Task: estimate the r²SCAN+U result for triclinic LiSbSiO<sub>4</sub> (P1).
Answer: formation enthalpy -2.4 eV per atom

In experiments on ReO2 (phase not stated), the formation enthalpy is -100 kcal/mol.
Task: estimate the PBE result for cubic rhenium oxide (ReO<sub>2</sub>) (Fm-3m).
Answer: formation enthalpy -1.0 eV per atom

Q: What does r2SCAN give for cubic lithium erbium antimonide (Li<sub>3</sub>Er<sub>3</sub>Sb<sub>4</sub>) (I-43d)?
A: The cell volume per atom is 23 Å³/atom.

Task: estimate the PBE result for monoclinic sodium calcium molybdenum nitride (NaCaMoN<sub>3</sub>) (Cc).
Answer: formation enthalpy -0.7 eV per atom

Q: What does r2SCAN give for orthorhombic Ho-Mg-Cu-Al compound HoMgCu<sub>2</sub>Al<sub>2</sub> (C222<sub>1</sub>) (remark: 4f moments left out)?
A: The magnetic moment is 0.0 μB/atom.

Task: estimate the r²SCAN+U result for monoclinic manganese titanium oxide (Mn<sub>2</sub>TiO<sub>5</sub>) (Cc).
Answer: max. atomic moment 3.40 μ_B, volume magnetization μ<sub>0M</sub> 1.11 T and energy of the lowest non-ferromagnetic order relative to the ferromagnetic state 6 meV per magnetic atom

Q: What does r2SCAN give for orthorhombic neodymium copper rhenium oxide (Nd<sub>4</sub>Cu<sub>3</sub>ReO<sub>12</sub>) (Pmmn) (remark: 4f moments left out; the magnetic order is undecided)?
A: The max. atomic moment is 0.46 μ_B, the volume magnetization μ<sub>0M</sub> is 0.08 T, the abs((N_↑ − N_↓)/(N_↑ + N_↓)) at E<sub>F</sub> is 56 % and the energy of the lowest non-ferromagnetic order relative to the ferromagnetic state is 0.0 meV per magnetic atom.

Q: What does r2SCAN give for tetragonal scandium cobalt nickel silicide (Sc<sub>2</sub>CoNi<sub>3</sub>Si<sub>4</sub>) (P-4m2)?
A: The shear modulus is 75 GPa and the E-modulus is 193 GPa.

Task: estimate the PBE result for orthorhombic Yb-Pt-In compound YbPtIn<sub>2</sub> (Cmcm).
Answer: cell volume per atom 23 Å³/atom

Task: estimate the r2SCAN result for tetragonal silver gallium chloride (AgGaCl<sub>4</sub>) (P-42c).
Answer: formation enthalpy -1.1 eV per atom

Task: estimate the HSE06 result for monoclinic thallium aluminum telluride (TlAl<sub>3</sub>Te<sub>5</sub>) (P2<sub>1</sub>/m).
Answer: calculated minimum direct band gap 0.96 eV

Task: estimate the r2SCAN result for double perovskite Ba<sub>2</sub>ScOsO<sub>6</sub>.
Answer: O<sub>2</sub> release energy 5.54 eV per molecule and weight fraction released as O<sub>2</sub> in the first step 6.6 %